First-principles data

## TiN (Fm-3m), F trapped at a vacancy of Ti, F next to 3 Ti and 4 N
r2SCAN results
q_Bader(F): -0.70 e
F Bader volume: 8.6 Å^3

## bare alpha-Al2O3 (0001), F atom (bonded to Al of the surface) of reacted CF2 (split into CF (on Al and O) and F (on Al)), coverage 0.73 per nm²
r2SCAN on r2SCAN+rVV10 geometries results
remark: other products may be lower
net Bader charge of the fluorine atom in the ground state: -0.86 e
net Bader charge of the core-ionized fluorine atom, core-hole charge included: 0.01 e
Bader electrons gained by the adsorbate upon core-hole creation (overestimates the charge transfer): 0.13